Calculated properties

An In atom (bonded to 5 O; 2.68 Å from the defect) at interstitial H (charge +1; as a hydroxyl; nearest metals Ga at 2.6 Å, Zn at 2.7 Å, In at 2.7 Å, In at 3.0 Å and In at 3.0 Å) in InGaZnO<sub>4</sub> quenched into the amorphous state at 270 K ps⁻¹ was studied in HSE06 on r2SCAN geometries (remark: such values missed their lab check, which had only other elements; a learned potential made the glass; includes a lasting rearrangement of the glass), where its quadrupole coupling C_Q of ¹¹⁵In equals 163 MHz.